Computed values

Within DFT-HSE06, AgTaCl6 (R-3) (+1.5% equibiaxial strain in (0001), other strain components zero) is found to have a calculated E_gap of 3.4 eV.